First-principles data

According to TASK, an O vacancy with added N near the interface of amorphous HfO2 on amorphous In3GaZn2O8 (2.9 Å into the amorphous In3GaZn2O8 from interface 1) (remark: one site in one model; a metastable level in HSE06; the glass itself may hold the carrier; the same calculation in HSE06 missed its lab check) has a (+2/+1) charge transition level above the VBM of amorphous In₃GaZn₂O₈ of 0.70 eV, a (+1/0) charge transition level above the VBM of amorphous In₃GaZn₂O₈ of 0.59 eV and a (0/-1) charge transition level above the VBM of amorphous In₃GaZn₂O₈ of 0.73 eV.
At the HISS level, Al_In point defect close to the interface of amorphous Al₂O₃ on amorphous In₃GaZn₂O₈ (a-In₃GaZn₂O₈ side of interface 1, d = 2.3 Å) (remark: one site in one model; a metastable level in HSE06; the same calculation in HSE06 missed its lab check) shows a (+2/+1) charge transition level above the VBM of amorphous In₃GaZn₂O₈ of 1.73 eV and a (+1/0) charge transition level above the VBM of amorphous In₃GaZn₂O₈ of 1.32 eV.